Calculated properties

Crystal, Space group, System, Theory, Remark, Result
tetragonal MgHg2ZnS4, I-42m, -, DFT (PBEsol), -, θ_D from the mean sound velocity 219.6 K
orthorhombic ScRhPdCu, Pmmm, -, r2SCAN+D3(BJ)-ATM, -, N(E) within ~0.2 eV of E_F 0.487 states/eV per atom; average electron speed at the Fermi level 4.636 10⁵ m/s
monoclinic CH5NO2, Pc, at 3 gigapascals, r2SCAN+D3(BJ)-ATM, -, volume per atom 7.5 Å³/atom
orthorhombic CdZn2S2Se, C222, "biaxial ε_∥ = +1%, (001) plane", PET-MAD-S 1.6 (machine-learned potential), -, E_strain 1.360 meV/atom; average in-plane stress (tensile positive) 1.080 GPa
Ra3SrS4, Cmmm, -, mBJ, doubtful, harmonic average of the effective mass of holes over crystal directions 0.857 m_0
cubic Ba3GaO, Pm-3m, -, r2SCAN+D4, -, N(E) within ~0.4 eV of E_F 0.772 states/eV per atom
tetragonal SrNaN, I4mm, -, SCAN, -, effective mass of electrons 0.17 m_0
trigonal LiSrZnF6, P312, -, r2SCAN meta-GGA, -, unit-cell parameter a 5.133 Å; c 5.235 Å; crystallographic density D_x 3.808 g cm⁻³; average nearest-neighbour interatomic distance 1.999 Å; shortest bond length from Li to its first coordination sphere 1.991 Å; maximum distance from Li to its first-shell neighbors 1.991 Å
rhombohedral ZnSiO3, R3c, -, DFT (PBEsol), -, effective mass of electrons 0.32 m_0
tetragonal Ta2W, P4/nmm, -, PET-OMat-S (machine-learned potential), -, frequency of the lowest Γ-point optical mode (negative values denote imaginary frequencies) 67.85 cm⁻¹
hexagonal Ta3MoN4, P-6m2, -, DFT (PBEsol), -, frequency of the lowest Γ-point optical mode (negative values denote imaginary frequencies) 155.0 cm⁻¹; 300 K lattice-scattering resistivity in the basal plane 27.04 μΩ cm; ρ_ph(300 K) along c 28.22 μΩ cm; dimensionless electron–phonon coupling λ_el-ph 0.539; 300 K electron mean free path 6.011 nm
orthorhombic NaLi2Se3S6, Imm2, -, HSE06 hybrid DFT, doubtful: the cell and its end members may not have kept one structure, energy relative to the composition-weighted average of NaLi2Se9 and NaLi2S9 in their Imm2 forms 3.425 meV/atom
rhombohedral Li3MoO3F3, R3, "biaxial ε_∥ = -1%, (0001) plane", r2SCAN meta-GGA, -, strain perpendicular to the (0001) plane 0.509 %
tetragonal FeNi3, I4/mmm, -, PBEsol+DMFT, -, calculated E_gap 0.00 eV
trigonal Cd3Mg3S2Se4, P3m1, -, PET-OMat-S (machine-learned potential), -, G_Hill 16.42 GPa; Hill Young's modulus E_H 44.15 GPa; C11 70.83 GPa; C12 39.11 GPa; C13 33.23 GPa; C33 73.39 GPa
cubic Ca2PdCu, Fm-3m, -, HSE06 hybrid DFT, without LO-TO splitting, ω_max(Γ) 208 cm⁻¹
monoclinic InGa3As2SbP, Pm, -, DFT (PBEsol), -, volume per atom 24.8 Å³/atom
cubic RuCuAl2, Fm-3m, -, SCAN, -, volume per atom 12.8 Å³/atom
hexagonal LaPt3Al2, P6/mmm, -, r2SCAN meta-GGA, -, unit-cell parameter a 5.631 Å; c 3.963 Å; crystallographic density D_x 11.87 g cm⁻³; average nearest-neighbour interatomic distance 2.678 Å; shortest bond length from Al to its first coordination sphere 2.563 Å; maximum distance from Al to its first-shell neighbors 2.563 Å
Zr3Se2, I4/mmm, -, rVV10, -, compression modulus 62 GPa
Ta2NbCN2, Pm, +3% shear strain between [100] and [010], r2SCAN meta-GGA, -, calculated E_gap 0.00 eV
As2Se3, C2/m, "+3% uniaxial strain along [100], other dimensions held", rVV10, -, frequency of the lowest Γ-point optical mode (negative values denote imaginary frequencies) 44.11 cm⁻¹
TaPtAl, F-43m, "-3.6% uniaxial strain along [110], other dimensions held", SCAN, -, calculated direct band gap 0.357 eV
monoclinic InGaAl2SbAs3, Cm, -, HSE06 hybrid DFT, -, N(E) within ~0.4 eV of E_F 0.353 states/eV per atom
cubic V3PtN, Pm-3m, -, r2SCAN meta-GGA, -, volume per atom 12.0 Å³/atom
tetragonal MnCoZn4, P4/mmm, -, r2SCAN meta-GGA, doubtful: the cell isn't fully relaxed, net magnetic moment μ 0.90 Bohr magnetons per atom
orthorhombic CdAu5Ag2, Immm, -, r2SCAN+SOC, doubtful: it includes the strain energy of another functional's geometry, energy relative to the composition-weighted average of Au3Ag and Cd3Ag in their Cmmm forms -68.08 meV/atom
rhombohedral Zn2Cd3S3Te2, R3m, -, HSE06 hybrid DFT, -, volume per atom 26.9 Å³/atom
tetragonal Cs3AuI2, I4/mmm, -, HSE06 hybrid DFT, without LO-TO splitting, ω_max(Γ) 62 cm⁻¹
orthorhombic MnCoPtNi, Pmmm, -, HSE06 hybrid DFT, -, volume per atom 13.7 Å³/atom
orthorhombic Sn2Si2CGe3, Amm2, at 6 gigapascals, HSE06 hybrid DFT, -, N(E) within ~0.2 eV of E_F 0.072 states/eV per atom
monoclinic Sc2AlGaN4, C2/m, "biaxial ε_∥ = -1.2%, (001) plane", r2SCAN meta-GGA, -, static dielectric constant 34.6